Task: estimate the PBE result for Sc2InAl3N6 (P3m1, No. 156).
Answer: volume 12.8 Å³/atom

Q: What does PBEsol give for the Ru2Si (001) surface (Pnma, No. 62) (7.4 Å thick film)?
A: The mean distance to the nearest neighbour is 2.420 Å, the distance between the film's outermost nuclei is 5.882 Å and the shortest distance between two atoms is 2.340 Å.